According to r²SCAN, MgZnO2 (space group P4/mmm) has a cell volume per atom of 9.5 Å³ per atom.
According to PET-OMAD-S (machine-learned potential), Mg2SnSiN4 (space group I-4) has a G_VRH of 70.59 GPa, an E_Hill of 182.6 GPa, an elastic constant C11 of 220.7 GPa, an elastic constant C12 of 101.9 GPa, an elastic constant C13 of 127.2 GPa and an elastic constant C33 of 175.1 GPa.
At the GGA-PBEsol level, the (100) surface of CsAgF3 (space group I4/mcm) (6.3 Å film) shows a mean density of states in a window of roughly ±0.2 eV centred on EF of 0.186 states/eV per atom.
According to MACE-MPA-0 (machine-learned potential), Cd5S4Te (space group R3m) has a K0 of 45 GPa.
At the revTPSS level, Cd3ZnSe2S2 (space group Pmm2) shows a theoretical bandgap of 0.95 eV.
According to SevenNet-l3i5+D3(BJ) (machine-learned potential), a neutral fluorine interstitial in cubic SrF2 (F-rich case, periodic cell with 24 atoms) has a defect formation enthalpy ΔHf of 0.61 eV.
At the PET-OMat-S (machine-learned potential) level, NaLiS2 (space group C2/m) shows an E_f of -0.86 eV atom⁻¹.
According to PBE+D3(BJ), GaAl5As6 (space group Pmm2) has a theoretical largest Eg near the Fermi energy of 1.505 eV and a theoretical gap between the highest occupied and lowest unoccupied levels of 1.505 eV.
According to GGA-PBE, HfTiSi2 (space group P21/m) has an E_f of -0.77 eV atom⁻¹.
At the rev-vdW-DF2 level, a two-dimensional (2D) nanosheet of B2O3 (space group R-3c) (4 monolayers) shows an electron affinity χ of 2.64 eV.
At the HSE level, the (001) facet of PdP2 (space group C2/c) (5.0-Å-thick slab) shows a WF of 5.31 eV.
At the GGA-PBE level, germanium on the titanium site in rutile (TiO2) (1-in-8 replacement) (remark: doubtful: it includes the strain energy of another functional's geometry) shows a substitution energy of 4.74 eV.
At the GGA-PBEsol level, InMo (space group Pm-3m) shows a mean density of states in a window of roughly ±0.4 eV centred on EF of 1.079 states/eV per atom and an enthalpy of mixing ΔH_mix with respect to pure Im-3m molybdenum and Im-3m indium of 535.9 meV atom⁻¹.
At the r²SCAN level, a neutral Al vacancy (site 3 of 6) in TaNbMo2Al12 (space group Pmmm) (32-atom cell) shows a mean density of states in a window of roughly ±0.4 eV centred on EF of 0.243 states/eV per atom.
At the r²SCAN level, the (100) surface of TiNiGe2 (space group Pmn21) (7.7 Å film) shows a mean density of states in a window of roughly ±0.2 eV centred on EF of 0.585 states/eV per atom.
At the revPBE+D3(BJ) level, S substituting for I in a sheet of MgBrI (1 in 12) (remark: doubtful) shows a WF of 5.94 eV.
According to PBE+rVV10L, PbSO3 (space group P21/m) has a theoretical bandgap of 3.29 eV.
According to r²SCAN, a neutral silicon vacancy (next to 1 Ge and 3 Si) in SiGe (space group Cm) (Ge-rich case, periodic cell with 36 atoms) (remark: doubtful: it includes the strain energy of another functional's geometry) has a defect formation enthalpy ΔHf of 3.17 eV.
At the PET-MAD-S 1.6 (machine-learned potential) level, the (001) facet of HfTi2N3 (space group Immm) (13.9-Å-thick slab) shows a γ_surf of 3.03 J/m².
At the GFN1-xTB (tight binding) level, Sn2SiGe7C10 (space group C2) shows a K0 of 166 GPa.
At the PET-OMat-S (machine-learned potential) level, the (010) facet of IrCo2Al (space group Immm) (4.1-Å-thick slab) shows a γ_surf of 1.92 J/m².
At the HSEsol level, the (010) surface of BiSb (space group P21/m) (6.7 Å film) shows an electron affinity χ of 4.36 eV.
According to HSE, PbBi2Te4 (space group R3m) (remark: doubtful: the gap is so narrow that the bands may be crossed or inverted) has a theoretical Eg^dir of 0.098 eV.
According to PET-OMat-S (machine-learned potential), a neutral hafnium vacancy (8-fold site) in Hf2SnSiO8 (space group I-4m2) (relative to the pure elements, supercell of 24 atoms) has a defect formation enthalpy ΔHf of 17.24 eV.
According to r²SCAN, a sheet of Sb4S3SeTe2 (remark: doubtful) has an E_vac − E_VBM of 5.29 eV.
At the optB88-vdW level, the (110) facet of α-LaC2 (11.0-Å-thick slab) shows a WF of 2.42 eV.
According to SevenNet-l3i5 (machine-learned potential), Ba3CdFe2O6 (space group C2/m) has a K0 of 78 GPa.
According to DFT-LDA, CoAuSi2 (space group Pmn21) (remark: doubtful: the average over energy may be far from the value at the Fermi level itself, and can even change the other way) has a mean density of states in a window of roughly ±0.4 eV centred on EF of 0.362 states/eV per atom.
According to GGA-PBE, Ni2CuZn (space group Fm-3m) has a lattice constant a of 5.721 Å, a D_calc of 8.739 g/cc, a mean distance to the closest neighbouring atom of 2.477 Å and a shortest nearest-neighbor distance of 2.477 Å.
At the GGA-PBEsol level, hcp Re (space group P63/mmc) (remark: doubtful) shows a Fermi-surface average of vF of 5.164 10⁵ m/s.
According to GGA-PBE, a two-dimensional (2D) nanosheet of 2H-TaS2 (space group P63/mmc) (4 monolayers) has a mean density of states in a window of roughly ±0.2 eV centred on EF of 0.735 states/eV per atom.
At the GGA-PBEsol level, the (11-20) facet of Si2CGe (space group R3m) (10.0-Å-thick slab) shows a γ_surf of 0.55 J/m².